DFT results

Calculations on monoclinic Ba2In2SnBi4 (C2/m) with hybrid DFT (HSE06) yield a computed band gap with spin-orbit coupling of 0.00 eV. With DFT (r2SCAN), we obtain for Nb2RhAu (P4/mmm) a nearest neighbours (Nb–Rh) of 2.77 Å and a nearest neighbours (Au–Au) of 2.83 Å. With DFT (r2SCAN), we obtain for rhombohedral Sc4Ni2Ir (R-3m) an interband ε2 (0.5 eV) of 51, an interband ε2 (0.75 eV) of 55, an interband ε2 (1 eV) of 37, an interband ε2 (1.25 eV) of 24, an interband ε2 (1.5 eV) of 18 and an interband ε2 (2 eV) of 12. Calculations on hexagonal NbVIr6 (P-6m2) with DFT (r2SCAN) yield an elastic constant (C11) of 628 GPa, an elastic constant (C12) of 198 GPa, an elastic constant (C13) of 187 GPa, an elastic constant (C33) of 681 GPa and an elastic constant (C44) of 167 GPa.